DFT results

With HSE06 ΔSCF on r²SCAN+rVV10 geometries, we obtain for a surface Zr atom (bonded to 6 O, and to Cl of the adsorbate; 1.6 Å below the adsorbate-free surface's top heavy atom; one of 2 alike) beside reacted Si(nPr)Cl3 (split into C3H7Cl2Si (on O and Zr) and Cl (on Zr)) on hydroxylated monoclinic ZrO2(-111), with 4.5 bridging OH per nm² (coverage 0.75 per nm²) (remark: its lab check passed, but had no case like this; other products may be lower; less sure for a transition metal in a compound) a XPS chemical shift of Zr 3d5/2 from the substrate component of 0.11 eV.